1. orthorhombic ZrZnAs2 (001) (Pmmn, #59): r²SCAN surface energy 0.74 J/m2
2. cubic MgPtGa (331) (F-43m, #216): r²SCAN surface energy 1.02 J/m2
3. NaTlCu12Al16Th2O48 (F23), (111) surface: r²SCAN (remark: may be polar) surface energy 1.84 J/m2
4. orthorhombic ThSi (010) (Cmcm, #63): r²SCAN+rVV10 surface energy 1.42 J/m2
5. rhombohedral Tl7Pb15Bi5O (20-25) (R3m, #160): r²SCAN+rVV10 surface energy 0.48 J/m2
6. CsPd2As2 (I4/mmm), (001) surface: r²SCAN surface energy 0.31 J/m2
7. orthorhombic Y3Pd5 (310) (Cmcm, #63): r²SCAN surface energy 1.36 J/m2
8. trigonal Pd3Au3Zn2Al4 (0001) (P-3m1, #164): r²SCAN surface energy 1.19 J/m2
9. NaSr15Ir8Ta8O48 (I-4), (001) surface: r²SCAN surface energy 1.42 J/m2
10. rhombohedral NaLiBi2Te2Se2 (01-15) (R-3m, #166): r²SCAN+rVV10 surface energy 0.43 J/m2
11. monoclinic In15GaS16 (10-1) (Pm, #6): r²SCAN+rVV10 surface energy 0.73 J/m2
12. hexagonal ScAg3Hg2 (10-13) (P-62m, #189): r²SCAN surface energy 0.97 J/m2
13. HfN (P63/mmc), (10-12) surface: r²SCAN surface energy 2.07 J/m2
14. orthorhombic Li4Hg16Zn13Mn2Se32 (001) (Cmm2, #35): r²SCAN+rVV10 surface energy 0.50 J/m2
15. orthorhombic HfZrC (110) (Imma, #74): r²SCAN surface energy 1.93 J/m2
16. orthorhombic Ho3Cu3AlSi2 (001) (Cmc21, #36): r²SCAN surface energy 1.67 J/m2
17. triclinic OsSi2P4 (2-11) (P1, #1): r²SCAN (remark: may be polar) surface energy 1.42 J/m2
18. Ag2Au8Al (C2/m), (111) surface: RPBE (remark: perhaps lowered by a distortion) surface energy 0.54 J/m2
19. V-phase Sc2AlSi2 (100): r²SCAN surface energy 1.40 J/m2
20. hexagonal PbBe3O4 (0001) (P-62c, #190): r²SCAN surface energy 0.53 J/m2
21. triclinic CdAl3PbAs5 (001) (P1, #1): r²SCAN surface energy 0.79 J/m2
22. A15 Nb3Ge (310) (Pm-3n, #223): r²SCAN+rVV10 surface energy 2.44 J/m2
23. BiCuBr4 (I41/a), (211) surface: r²SCAN surface energy 0.07 J/m2
24. phenakite-type Be2GeO4 (0001): r²SCAN surface energy 1.41 J/m2
25. rhombohedral Sr2La2Mg2TaSbO12 (0001) (R3, #146): r²SCAN (remark: may be polar) surface energy 1.43 J/m2
26. Li2V4O11 (C2/m), (11-1) surface: r²SCAN+U+rVV10 (remark: perhaps lowered by a distortion) surface energy 0.60 J/m2
27. Rb2C14Te3 (P1), (001) surface: r²SCAN+rVV10 surface energy 0.10 J/m2
28. hexagonal La3InN2 (10-10) (P63/mmc, #194): r²SCAN surface energy 0.72 J/m2
29. orthorhombic Hf3WC4 (010) (Cmmm, #65): r²SCAN surface energy 1.77 J/m2
30. sphene (CaTiSiO5) (C2/c, #15), (100) face: r²SCAN surface energy 0.79 J/m2
31. La2Mo3S12 (P-421m), (101) surface: r²SCAN surface energy 0.17 J/m2
32. hexagonal BaPt5 (21-30) (P6/mmm, #191): r²SCAN surface energy 1.49 J/m2